Simulation summary

* IrRh₂FeO₈ (Cmmm, No. 65): r2SCAN+U calculated band gap with SOC 0.00 eV
* Ga₄Nb₂Ti (I4/mmm, No. 139): r²SCAN DOS at EF 0.22 per eV per atom
* Ni₆MgGe₆ (P6/mmm, No. 191): r²SCAN occupation n_3d per Ni atom 8.9, centre of gravity of the occupied Ni 3d states with respect to the Fermi energy -2.44 eV, occupation n_4s per Ge atom 1.5, centre of gravity of the occupied Ge 4s states with respect to the Fermi energy -9.45 eV, occupation n_4p per Ge atom 3.0, centre of gravity of the occupied Ge 4p states with respect to the Fermi energy -4.51 eV
* WSc₆Te₂ (P6̄2m, No. 189): r²SCAN absorption cross section per unit volume of a small sphere in water from 400 to 700 nm 18 μm²/μm³, absorption cross section per unit volume of a small sphere in water from 700 to 1350 nm 5.0 μm²/μm³
* 8-manganese tetraphosphide (C2/c, No. 15): r²SCAN G-modulus 126 GPa, Young's modulus E 293 GPa, Poisson's ratio ν 0.16, crystallographic density Dx 4.11 g/cm^3, incompressibility K 142 GPa, universal anisotropic index 0.26; vs lab value: density = 4.09 g/cm³ (monoclinic, eight-layer stacking variant, directly measured density)
* Al₁₄GaSi (Amm2, No. 38): r²SCAN interband contribution to ε2 at 0.5 eV 241, interband contribution to ε2 at 0.75 eV 161, interband contribution to ε2 at 1 eV 98, interband contribution to ε2 at 1.25 eV 70, interband contribution to ε2 at 1.5 eV 49, interband contribution to ε2 at 2 eV 21
* ReSmBa₂O₆ (Fm3̄m, No. 225): r²SCAN DOS at EF 0.40 per eV per atom
* AlAg₂Mg (P4/mmm, No. 123): r²SCAN elastic stiffness C11 112 GPa, elastic stiffness C12 80.0 GPa, elastic stiffness C13 77.8 GPa, elastic stiffness C33 100 GPa, elastic stiffness C44 67.5 GPa, elastic stiffness C66 65.7 GPa